LaLiTe2 in R-3m was studied in GGA-PBEsol, where its hole mass (harmonic mean over directions) equals 0.595 m_e, its shear modulus (Hill average) equals 16.82 GPa, its Young's modulus (Hill average) equals 43.18 GPa, its elastic constant C11 equals 61.98 GPa and its elastic constant C12 equals 21.55 GPa.

Within GGA-PBEsol, AlGaO8PtTl6 in F-43m (remark: doubtful) is found to have a hole mass (harmonic mean over directions) of 1.620 m_e.